DFT results

Compound & Symmetry & Theory & Remark & Result \\
\hline
cubic caesium germanium bromide & Pm-3m & r2SCAN + SOC & - & r2SCAN gap with the coupling 0.41 eV \\
Cs4PbS3 & P21 & r2SCAN+rVV10 & - & electrons per atom (filled shells, Cs 5p) 5.9; band centre from the valence band top (filled shells, Cs 5p) -8.48 eV; electrons per atom (filled shells, Pb 6s) 1.7; band centre from the valence band top (filled shells, Pb 6s) -7.27 eV; electrons per atom (filled shells, Pb 6p) 2.1; electrons per atom (filled shells, S 3p) 5.1 \\
FeVSe2 & P-4m2 & r2SCAN+rVV10 & - & field gradient Vzz (Se) 5.94 ×10²¹ V/m²; field gradient's asymmetry (Se) 0.19 \\
orthorhombic caesium tetraiodocadmate & - & r2SCAN+rVV10 & - & mean Bader charge (Cs) 0.84 e; mean Bader charge (Cd) 0.79 e; mean Bader charge (I) -0.62 e \\
PdAuSnSb & P3m1 & DFT-r2SCAN & metallic, and in good metals electrons carry most of the heat & bulk over shear modulus 3.64; longitudinal sound speed 3.63 km/s; transverse sound speed 1.63 km/s; mean sound speed 1.84 km/s; Debye temperature 196 K; minimum lattice thermal conductivity 0.49 W/(m K) \\
NbVO4 & P21/c & r2SCAN+U & - & mean Bader charge (Nb) 2.91 e; mean Bader charge (V) 2.00 e; mean Bader charge (O) -1.23 e \\
CrAu8Al2 & C2/m & DFT-r2SCAN & - & nearest neighbours (Au–Al) 2.66 Å; nearest neighbours (Cr–Au) 2.77 Å \\
RhCuAgZn & F-43m & DFT-r2SCAN & - & colour CIELAB (L*) 77; colour CIELAB (a*) 5; colour CIELAB (b*) 1; colour CIELAB (C*) 5 \\
In4SnBi4 & I4/m & r2SCAN+rVV10 & - & states at the Fermi level 0.56 per eV per atom \\
HfCoRhCu & Pmmm & DFT-r2SCAN & - & permittivity at 633 nm (ε1) 16; permittivity at 633 nm (ε2) 34 \\
CsAgS & Cmcm & r2SCAN+rVV10 & - & nearest neighbours (Ag–S) 2.36 Å; nearest neighbours (Cs–S) 3.54 Å \\
Sc3Te2 & Pnma & DFT-r2SCAN & - & calculated band gap with spin-orbit coupling 0.00 eV \\
TiCuGa & P-6m2 & DFT-r2SCAN & - & unscreened plasma energy of free electrons 3.60 eV; least unscreened plasma energy over polarisations 2.63 eV; lowest plasmon 15.17 eV; sunlight absorbed by an opaque piece 47 %; daylight through a 10 nm film 28 %; width of hyperbolic range 0.00 eV \\
CoUS3 & Pnma & DFT-r2SCAN & - & shear modulus 41.5 GPa; Young's modulus 107 GPa; Poisson ratio 0.29; density 7.24 g/cm³; hydrostatic bulk modulus 80.8 GPa; universal anisotropy index 0.60 \\
MgHfRhCu & F-43m & DFT-r2SCAN & - & electrons per atom (filled shells, Hf 5d) 3.2; band centre from the Fermi level (filled shells, Hf 5d) -2.63 eV; electrons per atom (filled shells, Rh 4d) 8.5; band centre from the Fermi level (filled shells, Rh 4d) -2.80 eV; electrons per atom (filled shells, Cu 3d) 9.7; band centre from the Fermi level (filled shells, Cu 3d) -3.51 eV \\
Ca4GeBr4 & C2/m & r2SCAN+rVV10 & - & mean Bader charge (Ca) 1.45 e; mean Bader charge (Ge) -2.39 e; mean Bader charge (Br) -0.85 e \\